- tantalum niobium vanadium oxide (TaNb₂VO₁₀) in Pm, No. 6, -2.25% biaxial strain in the (001) plane: PET-OMat-S+D3(BJ) (machine-learned potential) energy relative to the unstrained structure 9.638 meV atom⁻¹, average in-plane stress (tensile positive) -5.250 GPa
- SiWO₅ in Pm, No. 6: rev-vdW-DF2 (remark: doubtful) electron band mass 2.17 mₑ